Calculated properties

With LAK on r2SCAN geometries, we obtain for an O atom (bonded to 1 In and 2 Ga; 3.40 Å from the defect) at an O vacancy (charge 0; the missing O was bonded to 3 Ga; nearest metals Ga at 1.5 Å, Ga at 1.7 Å, Ga at 2.6 Å, Ga at 3.4 Å and Zn at 3.4 Å) in amorphous In-Ga-Zn-O (In:Ga:Zn = 1:2:1) (remark: such values missed their lab check; a learned potential made the glass) a ¹⁷O quadrupolar coupling constant C_Q of 4.81 MHz.